Calculated properties

r2SCAN predicts that a statistically disordered mixed crystal of CuGa0.625In0.375Se2 (I-42d, tetragonal) has a mean first-shell distance R for In–Se pairs of 2.60 Å and a mean first-shell distance R for Ga–Se pairs of 2.44 Å.
r2SCAN+rVV10 predicts that a statistically disordered mixed crystal of CdTe0.25S0.75 (P63mc, hexagonal) has a mean first-shell distance R for Cd–S pairs of 2.55 Å and a mean first-shell distance R for Cd–Te pairs of 2.78 Å.